DFT results

## trigonal SrCaLa8Si6O26 in P3
r²SCAN results
total magnetic moment per atom: 0.00 Bohr magnetons per atom

## tetragonal Cd2SnSiP4 in I-4
DD-r2SCANH with spin-orbit coupling results
computed band gap: 2.12 eV

## orthorhombic Ac2Au3Zn in Fmmm, V_{Zn}^× center, Zn-rich
r²SCAN results
defect formation enthalpy ΔHf: 0.77 eV

## ZnIn2As2Se in Imm2, (100) surface
r²SCAN results
remark: on (100), N next to In, H to As
energy barrier for dissociating gaseous NH3 on the surface (r²SCAN): 0.28 eV
r2SCAN activation energy for dissociation of adsorbed NH3: 1.37 eV
ETS for NH3 dissociation in r2SCAN: 0.279 eV
final-state energy for NH3 dissociation onto adjacent sites (r2SCAN): 0.02 eV

## Li9V21O40 in I-4
r2SCAN+U results
theoretical density: 4.14 g/cm³
signed distance to the hull of all other phases (positive above): 22 meV atom⁻¹

## Sc3In2Se6 in C2/m, (001) surface
r2SCAN+rVV10 results
surface energy per unit area: 0.17 J m⁻²

## Pd3Se8 in R-3, (21-31) surface
r2SCAN+rVV10 results
surface energy per unit area: 0.56 J m⁻²

## 6H-SiC in P6_3mc, Zn_{Si} center
r2SCAN, against HSE06's band edges results
depth of the deepest CTL from the closest band edge: 1.37 eV

## TbTh31 in Pm-3m
r²SCAN results
atomic volume: 32.2 Å³ per atom

## tetragonal SrAu2F8 in I422
HSE06 results
computed band gap: 4.38 eV

## cubic HfNb3C4 in Pm-3m, Si_{i} center
r²SCAN results
relaxation volume Ω_rel of an interstitial silicon atom: 18.4 Å3
change in total magnetization of the cell upon insertion of one Si atom: 0.00 Bohr magnetons

## monoclinic CoHF3 in P2_1/c
r2SCAN+U results
total magnetic moment per atom: 0.00 Bohr magnetons per atom

## monoclinic TiNb2C2 in C2/c, (10-1) facet
r²SCAN results
remark: on (10−1), O nearest to Nb and Ti, H to Ti
r2SCAN activation energy for dissociation of adsorbed H2O: 0.04 eV
ETS for H2O dissociation in r2SCAN: -0.969 eV

## monoclinic ThHfNb2C4 in P2/m
r²SCAN results
rigidity modulus: 155 GPa
elastic modulus: 383 GPa

## β-Si3N4, Sn_{Si} center
the study of a defect in HSE06 (with r2SCAN's lattice and size correction) results
HSE06 defect acceptor level above the VBM: 4.33 eV
HSE06 energy separation between the deepest defect level and the nearest band edge: 1.44 eV

## trigonal Nb2C in P-3m1
PBEsol results
formation energy from the elements: -0.54 eV per atom
observed: Nb2C (phase not stated): formation enthalpy -45.4 kcal/mol, or -0.656 eV/atom (298 K)

## rhombohedral CsCd(NO2)3 in R3
r2SCAN+rVV10 results
total magnetic moment per atom: 0.00 Bohr magnetons per atom

## monoclinic InTaO4 in C2/c, (010) facet
HSE06, as a correction to r2SCAN results
electron affinity χ calculated with HSE06: 4.21 eV
HSE06-calculated ionization energy (IE): 8.79 eV

## Cs5P2I2 in Cmce, (010) surface
r2SCAN+rVV10 results
surface energy per unit area: 0.25 J m⁻²

## tetragonal ZrGa3 in I4/mmm, (213) facet
r²SCAN results
work function φ: 3.94 eV

## RbZn4As3 in P4/mmm, (001) surface
the study of adsorption in HSE06 (starting from r2SCAN's structures) results
E_ads of CO (HSE06): -0.11 eV

## Ti6Rh7Ga16 in Fm-3m
r²SCAN results
formation energy from the elements: -0.60 eV per atom

## orthorhombic SrNb8O14 in Pbam, Br_{i} center
r²SCAN results
relaxation volume Ω_rel of an interstitial bromine atom: 23.0 Å3
change in total magnetization of the cell upon insertion of one Br atom: 0.00 Bohr magnetons

## monoclinic Ag5Au4Zn2 in C2/m
r²SCAN results
theoretical density: 13.14 g/cm³
signed distance to the hull of all other phases (positive above): 28 meV atom⁻¹
E_coh: 2.91 eV per atom
density of states at the Fermi level: 0.24 per eV per atom

## Ta5Ge3B in P63/mcm, (0001) surface
r2SCAN+rVV10 results
surface energy per unit area: 2.49 J m⁻²

## tetragonal Nb4VZnSb2 in I4/mcm, (110) facet
r²SCAN results
work function φ: 4.31 eV

## Ni2GeO4 in Fd-3m
r2SCAN+U+rVV10 results
computed Eg (direct): 2.81 eV
computed energy gap including spin-orbit interaction: 2.81 eV

## rhombohedral NaBa3NbO6 in R-3c
r²SCAN results
rigidity modulus: 43 GPa
elastic modulus: 112 GPa

## monoclinic Cu5(NH3)4(CN)6 in P2_1/c
r2SCAN+rVV10 results
total magnetic moment per atom: 0.00 Bohr magnetons per atom

## AuInSe2 in I-42m
r2SCAN+rVV10 results
formation energy from the elements: -0.43 eV per atom

## orthorhombic KBaVS4 in Pnma
r2SCAN+rVV10 results
theoretical density: 3.19 g/cm³
signed distance to the hull of all other phases (positive above): -27 meV atom⁻¹
E_coh: 4.54 eV per atom

## monoclinic ZrGe2O6 in C2/c
G0W0 with spin-orbit coupling results
computed band gap: 7.08 eV